DFT results

Q: What does PBEsol on HSE06 geometries give for a Ge-for-Si substitution adjacent to a Ge-for-Si substitution (Ge_Si–Ge_Si) in quartz (silica) in P3221, #154 (charge -1, spin 1/2, about C1 symmetry, nucleus: O with 2 Ge at 1.72 to 1.92 Å, 1.92 Å from the atom with the most spin) (remark: this charge is never the stable one)?
A: The isotropic ¹⁷O hyperfine coupling a is -125 MHz, the axial ¹⁷O hyperfine coupling b (A∥ = a + 2b) is -40.1 MHz and the net spin on the atom (in its Voronoi cell) is 0.248 electrons.

Q: What does HSE06 give for Sn on Hf's site next to interstitial H in monoclinic HfO2 in P21/c (charge 0, spin 1/2, about C1 symmetry, nucleus: O with 3 Hf at 2.12 to 2.20 Å and 1 Sn at 2.24 Å, 2.24 Å from the atom with the most spin) (remark: this charge is never the stable one)?
A: The isotropic ¹⁷O hyperfine coupling a is -106 MHz, the axial ¹⁷O hyperfine coupling b (A∥ = a + 2b) is -13.1 MHz, the quadrupole coupling eQVzz/h of ¹⁷O is -1.09 MHz, the field-gradient asymmetry η is 0.33, the net spin on the atom (in its Voronoi cell) is 0.097 electrons and the net s spin on the atom (in its PAW sphere) is 0.012 electrons.

Q: What does DD-PBE0 on HSE06 geometries give for a silicon–oxygen divacancy (v_Si–v_O) in zircon-type hafnium silicate (charge -3, spin 1/2, about Cs symmetry, nucleus: O with 1 Si at 1.60 Å and 2 Hf at 2.11 to 2.25 Å, 5.74 Å from the atom with the most spin)?
A: The isotropic ¹⁷O hyperfine coupling a is -13.6 MHz, the axial ¹⁷O hyperfine coupling b (A∥ = a + 2b) is -0.98 MHz, the quadrupole coupling eQVzz/h of ¹⁷O is -2.78 MHz and the net spin on the atom (in its Voronoi cell) is 0.007 electrons.

Q: What does DD-PBE0 on HSE06 geometries give for a Zn-on-Ga antisite adjacent to a Ga-on-Zn antisite (Zn_Ga–Ga_Zn) in IGZO in P2/m, #10 (Ga and Zn ordered in rows, charge +1, spin 1/2, about C1 symmetry, nucleus: O with 1 Zn at 1.97 Å and 3 In at 2.17 to 2.19 Å, 2.92 Å from the atom with the most spin)?
A: The isotropic ¹⁷O hyperfine coupling a is -3.74 MHz, the axial ¹⁷O hyperfine coupling b (A∥ = a + 2b) is -5.63 MHz, the quadrupole coupling eQVzz/h of ¹⁷O is -0.75 MHz and the net spin on the atom (in its Voronoi cell) is 0.030 electrons.